1. near-interface oxygen vacancy in a-SiO2/a-InGaZnO4, 4.1 Å into the amorphous SiO2 from interface 1, at a site bonded to 2 Si, Fermi level at the VBM of amorphous InGaZnO4, against O2 molecules: DFT-HSE06 (remark: one site in one model; not converged with the cell's size; not checked against measurements) formation energy for a defect charge of +2 -0.48 eV, formation energy for a defect charge of +1 2.85 eV
2. the gas-phase dissociative electron attachment e⁻ + ZrCp2Cl2 → ZrCpCl2⁻ + Cp: r2SCAN-D4//ωB97X-D3(BJ) (remark: not checked against measurements; a ground state's spin is unsure) 0 K thermochemical threshold energy 2.55 eV
3. L12 ZrRh3 (Pm-3m), r2SCAN structure: r2SCAN+SOC specific Sharvin conductance, (001) plane 0.978 ×10¹⁵ S/m², specific Sharvin conductance, (110) plane 1.00 ×10¹⁵ S/m², specific Sharvin conductance, (111) plane 1.03 ×10¹⁵ S/m²
4. bare Mo(110) surface, MoO2Br2 adsorbed on a full inhibitor layer of (dimethylamino)trimethylsilane (bound by SiMe3(NMe2) → SiC5H14N* + ½ H2; 2.0 per nm²), less one molecule per cell,, 1.54 nm² cell: transition-state theory on r2SCAN+rVV10 (remark: not checked against measurements; with estimated vibrations) Arrhenius activation energy E_a,des for desorption of the intact molecule, T = 400 °C 5.75 eV, log₁₀ of the Arrhenius prefactor for desorption of the intact molecule, in s⁻¹, at 400 °C 18.2, log10(k_des/s⁻¹) for molecular desorption at 250 °C -37.3, log10(k_des/s⁻¹) for molecular desorption at 400 °C -24.9, log10(k_des/s⁻¹) for molecular desorption at 550 °C -17.0